fcc Cu / DFT (r2SCAN) / E_f: 0.00 eV per atom